Computed values

* ZnIn₄SiN₆ (Cm, No. 8): optB88-vdW enthalpy of formation -0.3 eV per atom
* ordered Mg₀.₅Cd₀.₅Al₂O₄ (F4̄3m, No. 216): MACE-MPA-0 (machine-learned potential) enthalpy of formation -2.8 eV per atom
* VWC₂ (P6̄m2, No. 187): PBE enthalpy of formation -0.2 eV per atom
* CsAlO₂ (Fd3̄m, No. 227): WC enthalpy of formation -2.6 eV per atom
* CsLiNiF₆ (F4̄3m, No. 216): PBEsol enthalpy of formation -2.1 eV per atom
* NiVFeO₄ (Cc, No. 9): PBE+U enthalpy of formation -1.8 eV per atom
* rock-salt TiN: TPSS enthalpy of formation -1.8 eV per atom; vs expt.: formation enthalpy = -336 kJ/mol (NaCl type, 298 K)
* TaSiC₂ (P6₃mc, No. 186): PBE enthalpy of formation 0.1 eV per atom
* RuCoNiSi₆ (I4mm, No. 107): PBEsol enthalpy of formation -0.5 eV per atom
* La2ScAlSe6 (P4/mmm): PBEsol enthalpy of formation -1.3 eV per atom
* Cs2BiPO4 (C2): PBE enthalpy of formation -1.5 eV per atom
* MoSSe (P63mc): r2SCAN (remark: doubtful: it includes the strain energy of another functional's geometry) enthalpy of formation -0.8 eV per atom